{"formula": "ScAgSn₂", "sg": "P4/mmm", "case": "(100)-oriented surface", "xc": "r²SCAN", "surface energy [J/m²]": 0.70}
{"formula": "K₆MgO₄", "sg": "P6₃mc", "case": "(112̄0)-oriented surface", "xc": "r2SCAN+rVV10", "surface energy [J/m²]": 0.45}
{"formula": "Zr₅Te₄", "sg": "I4/m", "case": "(210)-oriented surface", "xc": "r²SCAN", "surface energy [J/m²]": 0.63}
{"formula": "RaTi2O5", "sg": "Pnma", "case": "(001) surface", "xc": "r²SCAN", "surface energy [J/m²]": 0.74}
{"formula": "CaPd₅Ge₂", "sg": "Immm", "case": "(103)-oriented surface", "xc": "r²SCAN", "surface energy [J/m²]": 1.12}
{"formula": "MnCo₇", "sg": "Fm3̄m", "case": "(110)-oriented surface", "xc": "r²SCAN", "surface energy [J/m²]": 2.63}
{"formula": "Ta₂Co₃Si", "sg": "P6₃/mmc", "case": "(101̄0)-oriented surface", "xc": "r²SCAN", "surface energy [J/m²]": 2.83}
{"formula": "inverse spinel MgGa2O4", "sg": "Imma", "case": "(211) surface", "xc": "r²SCAN", "surface energy [J/m²]": 1.66}
{"formula": "Cs₈Hg₇NiH₈F₄₈", "sg": "Cm", "case": "(010)-oriented surface, without spin polarization", "xc": "r²SCAN", "surface energy [J/m²]": 0.17}
{"formula": "MgHg₂CdS₄", "sg": "I4̄2m", "case": "(001)-oriented surface", "xc": "r2SCAN+rVV10", "surface energy [J/m²]": 0.35}
{"formula": "Zn₃Al₂Te₆", "sg": "C2", "case": "(211̄)-oriented surface", "xc": "r²SCAN", "surface energy [J/m²]": 0.38}
{"formula": "Cu₈Al₇RhO₁₆", "sg": "R3̄m", "case": "(011̄5)-oriented surface", "xc": "r²SCAN", "remark": "may be polar", "surface energy [J/m²]": 1.58}
{"formula": "WCo₇", "sg": "P6̄m2", "case": "(0001)-oriented surface", "xc": "r²SCAN", "surface energy [J/m²]": 2.35}
{"formula": "beta-Ga2Se3", "sg": "Cc", "case": "(100) surface", "xc": "r²SCAN", "remark": "may be polar", "surface energy [J/m²]": 0.46}
{"formula": "Sc₂Ti₂O₇", "sg": "Fd3̄m", "case": "(110)-oriented surface", "xc": "r²SCAN", "remark": "perhaps lowered by a distortion", "surface energy [J/m²]": 1.01}
{"formula": "C15 GdRh₂", "case": "(100)-oriented surface", "xc": "r²SCAN", "surface energy [J/m²]": 1.84}
{"formula": "Ni₅GeO₄(BO₃)₂", "sg": "Pmc2₁", "case": "(110)-oriented surface", "xc": "r2SCAN+U", "surface energy [J/m²]": 1.11}
{"formula": "CoCu₃Al₄", "sg": "Im3̄m", "case": "(110)-oriented surface, without spin polarization", "xc": "r²SCAN", "surface energy [J/m²]": 1.34}
{"formula": "RuO3", "sg": "P6322", "case": "(0001) surface", "xc": "r²SCAN", "surface energy [J/m²]": 0.60}
{"formula": "Li2GeN2", "sg": "I-42d", "case": "(101) surface", "xc": "r²SCAN", "surface energy [J/m²]": 1.23}
{"formula": "RhZn8Si7Sb16", "sg": "I-4", "case": "(102) surface", "xc": "r²SCAN", "surface energy [J/m²]": 0.65}
{"formula": "Nb₅CuSn₃", "sg": "P6₃/mcm", "case": "(101̄0)-oriented surface", "xc": "r2SCAN+rVV10", "surface energy [J/m²]": 1.93}
{"formula": "Ni₂₇ZnSi₂₆", "sg": "Pm3̄m", "case": "(110)-oriented surface, without spin polarization", "xc": "r²SCAN", "surface energy [J/m²]": 0.61}
{"formula": "HfTaPd₆", "sg": "P4/mmm", "case": "(113)-oriented surface", "xc": "r²SCAN", "surface energy [J/m²]": 2.05}